Computed values

LDA (VWN) predicts that ordered AlAs0.5Sb0.5 (space group P-4m2, no. 115) has a hole eff. mass (directional harmonic avg.) of 0.174 mₑ.

r2SCAN+D4 gives sodium metasilicate (space group Cmc21, no. 36) (-1% equibiaxial strain in (010)) (remark: doubtful) a hole eff. mass (directional harmonic avg.) of 3.275 mₑ.

GFN1-xTB (tight binding) predicts that a sheet of ZrSSe (+1.5% biaxial strain in its plane) has a hole eff. mass (directional harmonic avg.) of 0.521 mₑ, a strain-induced change in total energy of 3.769 meV/atom and a mean normal membrane stress (tension positive) of 0.921 N/m.

DFT (r2SCAN) gives Ga3AlAs3Sb (space group Cm) (+0.8% uniaxial strain along [001]) a hole eff. mass (directional harmonic avg.) of 0.130 mₑ, a strain-induced change in total energy of 0.512 meV/atom and a tension-positive uniaxial stress of 0.891 GPa.

AM05 gives potassium telluride (space group Fm-3m, no. 225) (remark: doubtful) a hole eff. mass (directional harmonic avg.) of 2.598 mₑ.

PBE+D3(BJ) predicts that LuNbP2I2 (space group Pm) (+3% biaxial strain in the (100) plane) (remark: doubtful) has a hole eff. mass (directional harmonic avg.) of 1.777 mₑ.

AM05 predicts that AgNaS (space group Cmcm, no. 63) has a hole eff. mass (directional harmonic avg.) of 0.502 mₑ and a highest phonon frequency at q = 0 for the cell used in the calculation of 326.7 cm-1.

DFT (PBEsol) gives ordered SnHf0.5Zr0.5O3 (space group P4/mmm, no. 123) (remark: doubtful) a hole eff. mass (directional harmonic avg.) of 0.373 mₑ.

DFT (PBEsol) gives ordered Mg0.125Cd0.125Zn0.75O (space group Cm, no. 8) (+1% biaxial (001) strain at constant perpendicular cell length) a hole eff. mass (directional harmonic avg.) of 0.444 mₑ, a strain-induced change in total energy of 2.180 meV/atom and a mean in-plane normal stress in the tension-positive convention of 2.800 GPa.

r2SCAN+D3(BJ) predicts that LaYAl2O6 (space group I-42m, no. 121) (+2% equibiaxial strain in (100)) has a hole eff. mass (directional harmonic avg.) of 0.997 mₑ, a strain-induced change in total energy of 11.56 meV/atom and a mean in-plane normal stress in the tension-positive convention of 8.589 GPa.

DFT (PBE) predicts that ordered YSc0.5In0.5N2 (space group R-3m, no. 166) (+1% equibiaxial strain in (10-10)) has a hole eff. mass (directional harmonic avg.) of 0.436 mₑ, a strain-induced change in total energy of 2.696 meV/atom and a mean in-plane normal stress in the tension-positive convention of 3.289 GPa.

DFT (PBEsol) predicts that Al2BiSe4 (space group P4/nnc, no. 126) (remark: doubtful) has a hole eff. mass (directional harmonic avg.) of 0.748 mₑ.

DFT-LDA gives KLiO2 (space group P63/mmc) (remark: doubtful) a hole eff. mass (directional harmonic avg.) of 2.173 mₑ.

DFT (PBEsol) predicts that PbTi2SiO8 (space group P3m1, no. 156) (external pressure of 4 GPa) (remark: doubtful) has a hole eff. mass (directional harmonic avg.) of 2.515 mₑ.

BLYP gives a 2D slab of SnPtS4 (+3% uniaxial strain along the shortest lattice vector, other dimensions fixed) (remark: doubtful) a hole eff. mass (directional harmonic avg.) of 1.313 mₑ.

DFT (PBE) predicts that SnSi3Ge4 (space group P-4m2) (+1.6% uniaxial strain along [001], other dimensions held) (remark: doubtful: the gap is so narrow that the bands may be inverted) has a hole eff. mass (directional harmonic avg.) of 0.061 mₑ.

DFT-LDA predicts that GeBi3SbTe7 (space group P3m1, no. 156) (remark: doubtful: the gap is so narrow that the bands may be inverted) has a hole eff. mass (directional harmonic avg.) of 0.060 mₑ.

DFT-LDA gives CaBaZr2O6 (space group P4mm) (remark: doubtful) a hole eff. mass (directional harmonic avg.) of 1.671 mₑ.

DFT (PBEsol) gives KLaTiO4 (space group P4/nmm) (remark: doubtful) a hole eff. mass (directional harmonic avg.) of 4.193 mₑ.

DFT (PBE) gives corundum-type In2O3 (space group R-3c) (+3% uniaxial strain along [0001], other dimensions held) (remark: doubtful) a hole eff. mass (directional harmonic avg.) of 1.577 mₑ.

rev-vdW-DF2 gives NiN6H12O4 (space group C2/m, no. 12) (under uniaxial strain of +3.6% in the [010] direction, other dimensions fixed) (remark: doubtful) a hole eff. mass (directional harmonic avg.) of 4.956 mₑ.

DFT-LDA gives LiInSe2 (space group Pna21) a hole eff. mass (directional harmonic avg.) of 0.467 mₑ.

DFT (PBEsol) gives thenardite (sodium sulfate) (space group Fddd, no. 70) (remark: doubtful) a hole eff. mass (directional harmonic avg.) of 4.105 mₑ.

DFT (PBEsol) gives cristobalite-type boron phosphate (+1.6% biaxial (001) strain at constant perpendicular cell length) (remark: doubtful) a hole eff. mass (directional harmonic avg.) of 2.824 mₑ.

GFN1-xTB (tight binding) predicts that W3MoS7Se (space group P3m1) (-1.5% uniaxial strain along [1-100], other dimensions held) has a hole eff. mass (directional harmonic avg.) of 0.777 mₑ, a strain-induced change in total energy of 2.390 meV/atom and a tension-positive uniaxial stress of -2.992 GPa.

PW91 predicts that Mg4S3Te (space group Pm) (+0.75% uniaxial strain along [010]) has a hole eff. mass (directional harmonic avg.) of 0.695 mₑ.

DFT (PBEsol) gives ordered CuIn0.25Ga0.75O2 (space group P-3m1, no. 164) ([11-20]–[0001] shear strain: +0.75%) (remark: doubtful) a hole eff. mass (directional harmonic avg.) of 3.175 mₑ.

DFT-LDA predicts that Ti2Si3C5 (space group P3m1, no. 156) (remark: doubtful) has a hole eff. mass (directional harmonic avg.) of 2.018 mₑ.

PBE+D3(BJ) gives ordered In0.25Ga0.75Te0.25Se0.75 (space group P3m1, no. 156) ([1-100]–[11-20] shear strain: +2.4%) (remark: doubtful: the gap is so narrow that the bands may be inverted) a hole eff. mass (directional harmonic avg.) of 0.105 mₑ.

DFT (PBEsol) predicts that ordered Mg0.25Cd0.25Zn0.5O (space group Amm2, no. 38) (+1.6% [010] uniaxial strain) has a hole eff. mass (directional harmonic avg.) of 0.469 mₑ, a strain-induced change in total energy of 0.877 meV/atom and a tension-positive uniaxial stress of 1.522 GPa.

DFT (r2SCAN) gives calcite-type gallium borate (space group R-3c, no. 167) (-1.2% equibiaxial strain in (0001)) (remark: doubtful) a hole eff. mass (directional harmonic avg.) of 1.778 mₑ.

DFT (PBE) gives LiAlTi2O6 (space group Pmm2, no. 25) (remark: doubtful) a hole eff. mass (directional harmonic avg.) of 3.517 mₑ.